{"formula": "CsRbSnTeS2", "sg": "C2/m", "xc": "r2SCAN+rVV10", "mean phonon frequency (Cs) [cm-1]": 51, "mean phonon frequency (Rb) [cm-1]": 68, "mean phonon frequency (Sn) [cm-1]": 142, "mean phonon frequency (Te) [cm-1]": 83, "mean phonon frequency (S) [cm-1]": 198}
{"formula": "rhombohedral IKO3", "xc": "r2SCAN", "remark": "without LO-TO splitting", "top optical phonon [cm-1]": 746}
{"formula": "K2P3", "sg": "Fmmm", "case": "holes", "xc": "r2SCAN + spin-orbit coupling", "remark": "The undoped crystal's own electrons and holes change the coefficient by 10 μV/K or more up to 10¹⁸ per cm³ at 900 K, and the second set's often at heavier doping and lower temperature too. Those values hang on the gap, and on giving electrons and holes the same relaxation time. r2SCAN usually makes a gap too narrow. HSE06 gives these bands a gap of 1.28 eV", "Seebeck coefficient at 300 K (doping 1e+18 per cm³) [μV/K]": 474, "Seebeck coefficient at 300 K (doping 1e+19 per cm³) [μV/K]": 280, "Seebeck coefficient at 300 K (doping 1e+20 per cm³) [μV/K]": 116, "Seebeck coefficient at 300 K (doping 1e+21 per cm³) [μV/K]": 27}
{"formula": "AgBi2ClS3", "sg": "No. 11", "xc": "r2SCAN + spin-orbit coupling", "remark": "The undoped crystal's own electrons and holes change the coefficient by 10 μV/K or more up to 10¹⁸ per cm³ at 600 K and up to 10¹⁹ at 900 K, and the second set's often at heavier doping and lower temperature too. Those values hang on the gap, and on giving electrons and holes the same relaxation time. r2SCAN usually makes a gap too narrow. HSE06 gives these bands a gap of 1.16 eV", "undoped carriers of each sign (600 K) [per cm³]": 7.2e+16, "undoped carriers of each sign (900 K) [per cm³]": 1.8e+18}
{"formula": "magnesium indium gallium selenide MgInGaSe4", "sg": "No. 82", "case": "free carriers (electrons)", "xc": "HSE06 + spin-orbit coupling", "Seebeck coefficient at 300 K (doping 1e+18 per cm³) [μV/K]": -293, "Seebeck coefficient at 300 K (doping 1e+19 per cm³) [μV/K]": -120, "Seebeck coefficient at 300 K (doping 1e+20 per cm³) [μV/K]": -32}
{"formula": "L10 MnPd", "sg": "No. 123", "xc": "r2SCAN", "highest mode slope [cm-1/GPa]": 3.6, "highest mode Gruneisen parameter": 2.27, "least Gruneisen parameter of modes from 50 cm-1": 1.86, "bulk modulus [GPa]": 141}
{"formula": "strontium chromium tantalum oxide Sr4CrTaO8", "sg": "No. 65", "case": "at T = 600 K", "xc": "r2SCAN+U", "cubic forces at classical thermal displacements percent of harmonic": 19, "four phonon percent of heat carrying phonons scattering": 22, "tunnelling percent of conductivity": 26}
{"formula": "SnSe5", "sg": "C2/m", "xc": "r2SCAN + spin-orbit coupling", "remark": "The undoped crystal's own electrons and holes change the coefficient by 10 μV/K or more up to 10¹⁸ per cm³ at 600 K and up to 10¹⁹ at 900 K, and the second set's often at heavier doping and lower temperature too. Those values, of which some even have their sign reversed, hang on the gap, and on giving electrons and holes the same relaxation time. r2SCAN usually makes a gap too narrow. HSE06 gives these bands a gap of 0.76 eV", "undoped Seebeck coefficient with scattering by density of states (300 K) [μV/K]": -740, "undoped Seebeck coefficient with scattering by density of states (600 K) [μV/K]": -415, "undoped Seebeck coefficient with scattering by density of states (900 K) [μV/K]": -298}
{"formula": "scandium iridium oxide Sc2IrO6", "sg": "No. 136", "case": "at T = 300 K", "xc": "r2SCAN", "cubic forces at classical thermal displacements percent of harmonic": 15, "four phonon percent of heat carrying phonons scattering": 4, "tunnelling percent of conductivity": 3}
{"formula": "C6CoN6Rb3", "sg": "No. 14", "case": "p-type carriers", "xc": "r2SCAN + spin-orbit coupling", "remark": "The holes are so heavy that they may hop rather than move in bands, which the calculation assumes", "Seebeck coefficient at 300 K (doping 1e+18 per cm³) [μV/K]": 749, "Seebeck coefficient at 300 K (doping 1e+19 per cm³) [μV/K]": 551, "Seebeck coefficient at 300 K (doping 1e+20 per cm³) [μV/K]": 352, "Seebeck coefficient at 300 K (doping 1e+21 per cm³) [μV/K]": 152}
{"formula": "hafnium titanium nitride HfTi2N4", "sg": "No. 63", "xc": "r2SCAN", "volume [Å³/atom]": 10.3}
{"formula": "Ca3W2N6", "sg": "I4/mmm", "case": "electrons", "xc": "r2SCAN + spin-orbit coupling", "remark": "The undoped crystal's own electrons and holes change the coefficient by 10 μV/K or more up to 10²⁰ per cm³ at 300 K, up to 10²¹ at 600 K and up to 10²¹ at 900 K, and the second set's often at heavier doping and lower temperature too. Those values, of which some even have their sign reversed, hang on the overlap, and on giving electrons and holes the same relaxation time. r2SCAN can close a real gap. HSE06 gives these bands no gap", "Seebeck coefficient at 600 K (doping 1e+18 per cm³) [μV/K]": 5, "Seebeck coefficient at 600 K (doping 1e+19 per cm³) [μV/K]": 5, "Seebeck coefficient at 600 K (doping 1e+20 per cm³) [μV/K]": 4, "Seebeck coefficient at 600 K (doping 1e+21 per cm³) [μV/K]": -5}